crystal  space group  method  result
IrSnSe4  P2/m, monoclinic  SCAN  computed bandgap energy 0.00 eV
ScMnPt2  P4/mmm, tetragonal  DFT (PBEsol)  lowest q = 0 optical phonon frequency ν_opt (minus sign if imaginary) 95.83 cm^-1